ZnMgSe2 (R3m, no. 160), neutral vacant Se site (VSe) (next to 3 Mg and 1 Zn), calculated in a cell of 28 atoms by HSE06+D3(BJ) → theoretical widest gap in the density of states around E_F 2.593 eV, theoretical E_gap (HOMO-LUMO) 2.593 eV
(100)-oriented Ti2CSi surface (Pmn21, no. 31), 7.5 Å thick by DFT (PBEsol) → DOS within ~0.2 eV of E_F 0.477 states/eV per atom